First-principles data

| crystal | symmetry | case | functional | distance from Cl to its nearest atom (in the bulk, charge +3) [Å] | Löwdin charge of Cl (in the bulk, charge +3) [e] |
|---|---|---|---|---|---|
| SiC | P6₃mc, no. 186 | Cl_C at the C core of the vacancy-type Frank partial dislocation, 4H polytype, b = 1/4[0001], u = ⟨11-20⟩, stacking-fault plane (0001), lowest-energy core model found, linear defect density 1 per 12.3 Å | DFT (r2SCAN) | 2.28 | 0.12 |